| formula | symmetry | functional | cell volume per atom [A^3/atom] |
|---|---|---|---|
| thallium telluride (Tl₂Te₅) | C2/m, No. 12 | r2SCAN+rVV10 | 35 |